the reaction cyclo[CH(SiI3)CHCHCHCH]* → (Cp)* + SiI3* on Ni-terminated δ-Ni2Si(100) (axes b < a < c)
functional: r2SCAN+rVV10//rev-vdW-DF2
remark: not checked against measurements
energy change of the surface reaction, each species adsorbed on its own: -1.51 eV

clean (110) surface of NiAl, F atom (bonded to W, and to Al of the surface; F-W 2.07 Å, F-surface Al 1.86 Å; one of 2 alike) of intact adsorbed WF6, adsorbate coverage of 1.08 per nm²
functional: PBEsol ΔSCF on r2SCAN+rVV10 geometries
remark: its lab check passed, but had no case like this; partly dissociated, with a bond stretched by over 18%; may be in another magnetic state; at best metastable, as a reacted form is lower
F 1s core-level binding energy (CLBE, Fermi-level reference, aligned to one measured peak): 685.25 eV

bare W(110), reaction Mo(PhEt)2 → C16H19Mo* + H* (by C-H scission; Mo(PhEt)2 = bis(ethylbenzene)molybdenum) at a full inhibitor layer of acetylacetone (enol) (bound by Hacac → C5H7O2* + ½ H2; 2.7 per nm²), less one molecule per cell,, 1.48 nm² cell
functional: r2SCAN+rVV10
reacting C···H separation at the transition state: 1.44 Å
reacting H···W separation at the transition state: 3.82 Å
reacting C···W separation at the transition state: 2.23 Å

structurally distorted (100)-oriented cubic TaN with a bare surface, surface Ta atom (bonded to H and 5 N; 0.5 Å below the adsorbate-free surface's top heavy atom; one of 3 alike) beside reacted trisilylamine (split into SiH2 (on N and Ta), 3 × H (on Ta) and H4NSi2 (on N and Ta)), adsorbate coverage of 0.65 per nm²
functional: RPBE ΔSCF on r2SCAN+rVV10 geometries
remark: its lab check passed, but had no case like this; the thin slab distorts; the surface is metastable, as it has a lower form; the slab is probably too thin, so it may be 0.4 eV off; other products may be lower
ΔBE(Ta 4f7/2) vs. the substrate peak: -0.42 eV

amorphous HfO2 surface bearing 6.7 OH groups per nm², reaction [I]* + Hf(NMe2)4 → NMe2* + [I]Hf(NMe2)3 (Hf(NMe2)4 = tetrakis(dimethylamido)hafnium) at a full inhibitor layer of iodoethane (bound by EtI → C2H5* + I*; 1.7 per nm²), less one molecule per cell,, lateral cell area 1.19 nm², under 10 Pa of gas
functional: transition-state theory on r2SCAN+rVV10
remark: not checked against measurements; from a constrained structure, not a true saddle; in the adsorbed product the ligand only bridges to the surface; one patch of a glass that a learned potential made; other bonds change too; the constraint may raise the top; the separated products may be too high; with estimated vibrations
log10 of the net rate per site in s⁻¹ at 150 °C, for this reaction in the absence of competing ones: -3.3
log10 of the net rate per site in s⁻¹ at 250 °C, for this reaction in the absence of competing ones: -3.7
log10 of the net rate per site in s⁻¹ at 350 °C, for this reaction in the absence of competing ones: -4.0

clean (10-10) surface of AlN, O atom (in ClMoO2; bonded to Mo) of the adsorbed product of the step MoO2Cl2 → MoO2Cl* + Cl*, adsorbate coverage of 1.08 per nm²
functional: PBEsol ΔSCF on r2SCAN+rVV10 geometries
remark: not checked against measurements; the product may have lower forms
ΔEB(O 1s) relative to Mo-bonded O in MoO2Cl2 gas: -2.73 eV

InGaZnO4 (indium gallium zinc oxide) [P2/m], Al–Si defect pair (Al_{Ga}–Si_{Ga}), Ga and Zn ordered in rows, charge +1, C1 but nearly Cs symmetry, local vibrational mode: the 6th highest of 6
functional: DFT (r2SCAN)
remark: its lab check passed, but had no case like this; may lie within the host's longitudinal optical band
ω_harm: 715 cm-1

MoP (molybdenum phosphide) [P-6m2], suspended (11-20)-oriented film, 1.78 nm in thickness,, thickness of 11 atomic planes
functional: DFT (r2SCAN)
remark: magnetic here, unlike the bulk, perhaps spuriously
relaxed d_1,2 (top layer = 1): 1.573 Å
relaxed d_2,3 (top layer = 1): 1.610 Å
relaxed d_3,4 (top layer = 1): 1.619 Å

initially clean Cu(110) after adsorption of 1.4 O atoms per nm², 0.72 nm² surface cell
functional: r2SCAN+rVV10
mean Bader charge before modification of surface Cu bonded to 1 O of the added atoms: -0.01 e
q_Cu from Bader analysis, averaged over surface Cu with 1 bonded added O, after modification: 0.28 e
mean Cu–Cu back-bond length before modification, for back bonds that stay intact, surface Cu bonded to 1 of the added O: 2.490 Å
final mean length of surviving Cu–Cu back bonds at surface Cu coordinated by 1 added O: 2.535 Å

SiO2(101) (α-cristobalite, 4.9 F/nm²), etch step (*O)SiF3 + FNO(g) → *ONO + SiF4(g) (FNO breaking the last Si-O back bond; once the site has reacted with 2 HF), 1.63 nm² surface cell
functional: rev-vdW-DF2//r2SCAN+rVV10
remark: not checked against measurements
ΔE_ads prior to reaction (< 0 when bound): -0.47 eV
ΔE_rxn with reactants and products at infinite separation: -0.09 eV
overall reaction energy at the best site identified (reactants and products both separated): -0.16 eV
ΔE (separated reactants → adsorbed products): -0.30 eV
desorption energy of the gas-phase product: 0.21 eV

intermediate in the aqueous cleavage of the Si-Si bond of SiH2(OH)-Si(SiH3)3 (a cluster model of silicon) by water, 3 further explicit waters, in pure water, direct path with no adduct; at this point: with the bond broken and a new group on the center
functional: B3LYP-D4/C-PCM
Si–Si_LG distance (LG: leaving group): 4.202 Å

interstitial O atom beneath the RuAl(100) surface with Al termination, 1.4 oxygen atoms per nm², in the most stable of the sites lying 2.15 to 4.3 Å under the surface
functional: rev-vdW-DF2
remark: this method missed its lab check on pure metals
absorption energy E_abs (O from gaseous H2O minus H2, negative values exothermic): 1.49 eV
energy relative to the adsorbed state O*: 2.73 eV

t-ZrO2 (101) slab in vacuum (P42/nmc, 5 cation layers), orientation given for a 3.6 × 3.6 × 5.2 Å bulk cell, each surface carrying 3 adsorbed NH3 per 45 Å²
functional: r2SCAN+rVV10
remark: not checked against measurements; it may have no barrier to the lower form; sensitive to the arrangement of H; only metastable; the k-mesh can miss a band edge
Eea relative to the bulk conduction-band edge (mean of both sides): 0.96 eV

aqueous oxidation of the Si-H bond of Si(SiH3)3-H (a cluster model of silicon) by H2O2 with HCl, microsolvated by 3 additional waters, 1 M etchant with its components preassociated, oxidation in a single step
functional: B3LYP-D4/C-PCM
remark: this method missed its lab check
increase in Gibbs energy at 25 °C across the pair of points setting the barrier in ωB97M-V: 114.4 kJ/mol

isolated F⁰–Zr⁰ atom pair, lowest-energy electronic solution found, vs. two non-interacting atoms
functional: scalar-relativistic ωB97M-V
remark: not checked against measurements
interaction energy ΔE_int at 0.15 Å: 11792.3 eV
interaction energy ΔE_int at 0.2 Å: 6927.9 eV
interaction energy ΔE_int at 0.25 Å: 4358.9 eV
interaction energy ΔE_int at 0.3 Å: 2852.7 eV
interaction energy ΔE_int at 0.35 Å: 1939.4 eV
interaction energy ΔE_int at 0.4 Å: 1368.1 eV

Ti2N (titanium nitride) [P4_2/mnm], interstitial O, ground-state configuration, O adjacent to 6 Ti and 2 N
functional: DFT (r2SCAN)
shortest O-Ti interatomic distance: 1.98 Å
shortest O-N interatomic distance: 2.54 Å
d(O–nearest ideal Ti site): 1.78 Å